First-principles data

compound & case & functional & remark & result \\
\hline
wurtzite ZnO with 50% Ca on the cation sublattice & stress-free, one quasi-random Zn24Ca24O48 cell, single domain & DFT (r2SCAN) & not checked against measurements & elastic constant C$_{11}$ 141 GPa; elastic constant C$_{12}$ 104 GPa; elastic constant C$_{13}$ 79 GPa; elastic constant C$_{33}$ 93 GPa; elastic constant C$_{44}$ 45 GPa \\
polar orthorhombic HfO$_{2}$ (Pca2₁) with C on 3.12% of anion sites, charge-compensated by vacancies on 3.12% of O sites & stress-free, Hf32C2O60 cell, single domain, axis 1 the long one and 3 along the polarization as counted from fluorite & r²SCAN+rVV10 & not checked against measurements & elastic constant C$_{11}$ 404 GPa; elastic constant C$_{22}$ 400 GPa; elastic constant C$_{33}$ 398 GPa; elastic constant C$_{23}$ 134 GPa; elastic constant C$_{13}$ 123 GPa; elastic constant C$_{12}$ 160 GPa \\
polar orthorhombic (Pca21) HfO$_{2}$ with Tb on 6.25% of the cation sites and compensating vacancies on 1.56% of the O sites & stress-free, one quasi-random Hf30Tb2O63 cell, single domain, axis 1 the long one and 3 along the polarization as counted from fluorite & hybrid DFT (HSE06) & not checked against measurements & elastic constant C$_{11}$ 356 GPa; elastic constant C$_{22}$ 399 GPa; elastic constant C$_{33}$ 397 GPa; elastic constant C$_{23}$ 129 GPa; elastic constant C$_{13}$ 105 GPa; elastic constant C$_{12}$ 139 GPa \\
polar orthorhombic HfO$_{2}$ (Pca2₁) with N on 3.12% of anion sites, charge-compensated by vacancies on 1.56% of O sites & (001) film at 0% biaxial strain, Hf32O61N2 cell, single domain, axis 1 the long one and 3 along the polarization as counted from fluorite & DFT (PBEsol) & not checked against measurements & elastic constant C$_{11}$ 393 GPa; elastic constant C$_{22}$ 394 GPa; elastic constant C$_{33}$ 398 GPa; elastic constant C$_{23}$ 134 GPa; elastic constant C$_{13}$ 122 GPa; elastic constant C$_{12}$ 154 GPa \\